Computed values

LDA run on tetragonal NiV [#123] finished: atomic volume = 11.1 A^3/atom
HISS run on Ti4CoNiAl5 [Pm], -2% biaxial strain in the (010) plane (remark: doubtful) finished: strain energy E_s = 11.21 meV per atom
HISS run on hexagonal GaNi₂La [#194] finished: calculated bandgap energy = 0.00 eV
LDA (VWN) run on tetragonal InCo₂Fe [#123] finished: N(E) within ~0.2 eV of E_F = 0.573 states/eV per atom, avg. Fermi velocity v_F = 3.200 10⁵ m/s, spin polarization around the Fermi energy = -19.22 %, max. atomic spin moment m_s = 2.807 Bohr magnetons